Simulation summary

Q: What does r2SCAN give for an O vacancy with added H and F near the interface of orthorhombic Hf0.5Zr0.5O2(100) on amorphous SiO2 (0.3 Å into the orthorhombic Hf0.5Zr0.5O2 from interface 1) (remark: one site in one model; the same calculation in HSE06 missed its lab check)?
A: The trap energy above the o-Hf0.5Zr0.5O2 valence band maximum, +2/0 transition is 2.73 eV and the trap energy above the o-Hf0.5Zr0.5O2 valence band maximum, 0/-2 transition is 4.26 eV.

Task: estimate the HSE06 result for an O vacancy with 2 La in place of Hf and Zr beside it near the interface of orthorhombic Hf0.5Zr0.5O2(100) on amorphous Al2O3 (0.0 Å into the amorphous Al2O3 from interface 1) (remark: one site in one model; this method missed its lab check).
Answer: trap energy above the o-Hf0.5Zr0.5O2 valence band maximum, 0/-1 transition 4.88 eV and trap energy above the o-Hf0.5Zr0.5O2 valence band maximum, -1/-2 transition 5.07 eV